- RbPbI2Br (space group No. 47), under an applied pressure of 3 GPa: PET-OMAD-S+D3(BJ) (machine-learned potential) atomic volume 35.4 A^3/atom
- Li2Sn2C3 (space group R3m), +1.6% biaxial strain in the (0001) plane, other dimensions held: PBE+D3 mean density of states in a window of roughly ±0.2 eV centred on EF 0.346 states/eV per atom
- Tl2TaNbO6 (space group P4/mmm), +3% uniaxial strain along [110], other dimensions held: DFT (PBEsol) strain energy 11.08 meV/atom, uniaxial stress (+ tensile, − compressive) 9.208 GPa
- PtGeSTe (space group No. 160): DFT (PBEsol) mean density of states in a window of roughly ±0.2 eV centred on EF 0.504 states/eV per atom, Fermi velocity averaged over the Fermi surface 8.408 10⁵ m/s
- La3Fe5ZrO14 (space group No. 150): PBE+U formation energy per atom -2.71 eV atom⁻¹
- K2CdHgI6 (space group No. 123), under an applied pressure of 4.5 GPa: DFT-LDA mean density of states in a window of roughly ±0.2 eV centred on EF 0.145 states/eV per atom
- beta-bismuth monoiodide: PBE+D3(BJ) hole effective mass (harmonic mean over directions) 0.495 m_e
- HfPt3Si4 (space group No. 6), uniaxial [100] strain of +0.8%: r2SCAN meta-GGA atomic volume 16.1 A^3/atom
- GaAlAsSb (space group No. 156), uniaxial [1-100] strain of +3.6%: DFT (PBE) average lateral strain -0.768 %
- SnSe (space group P42/mmc): r2SCAN meta-GGA Debye temperature derived from elastic moduli 122.9 K [observed: SnSe (Pnma): Debye temperature = 141 K (from elastic constants, ultrasonic pulse echo)]
- Bi2RuAlO6 (space group No. 123), under an applied pressure of 8 GPa: r2SCAN meta-GGA total magnetic moment per atom 0.13 μB per atom
- B1 sodium bromide, under an applied pressure of 4.5 GPa: HSE06@PBE calculated minimum vertical band gap 5.842 eV [observed: NaBr (Fm-3m) at ambient pressure: band gap = 7.4 eV]
- AlB3N4 (space group Imm2): PBE+D3 calculated minimum vertical band gap 3.142 eV
- Mn2CoNi (space group No. 10), biaxially strained by -1.2% in the (001) plane: MEAM (force field) strain energy 3.294 meV/atom, average of the two in-plane principal stresses (tension taken as positive) -3.906 GPa
- Pb3SnSeTe3 (space group No. 123), uniaxial [110] strain of -0.5%: PET-OMAD-S (machine-learned potential) atomic volume 31.5 A^3/atom
- HfZr3WC5 (space group No. 160), uniaxial [11-20] strain of +1.5%: DFT (PBEsol) atomic volume 12.1 A^3/atom
- Li2PbSn (space group No. 123): MACE-MPA-0 (machine-learned potential) arithmetic mean of the Voigt and Reuss shear moduli 14.13 GPa, Young's modulus E in the Hill approximation 36.74 GPa, C11 55.67 GPa, C12 13.50 GPa, C13 25.46 GPa, C33 36.39 GPa
- CaHgBi (space group No. 189): DFT (PBEsol) formation energy per atom -0.54 eV atom⁻¹
- YSc2InN4 (space group No. 10): RPBE hole effective mass (harmonic mean over directions) 0.421 m_e
- manganese disulfide (space group No. 62), biaxially strained by -0.8% in the (001) plane: PET-OMat-S (machine-learned potential) (remark: doubtful: it relaxed to a cell whose proportions differ from the given one's by over 8%) strain energy 0.909 meV/atom, average of the two in-plane principal stresses (tension taken as positive) -1.008 GPa
- HfWTi2O8 (space group No. 35): PET-OMat-S (machine-learned potential) atomic volume 11.6 A^3/atom
- Zn4S3Te (space group Cm), at 6 GPa: GLLB-SC electron band mass 0.20 m_e
- In2PBr, isolated sheet, biaxial strain ε∥ = +1.2%: HSE06@PBE (remark: doubtful: the k-points may have missed a band edge, or a crossing of bands) calculated band gap 0.54 eV
- KBiHf2O6 (space group No. 25), +3% uniaxial deformation along [010], cell otherwise fixed: SCAN strain energy 9.398 meV/atom, uniaxial stress (+ tensile, − compressive) 7.164 GPa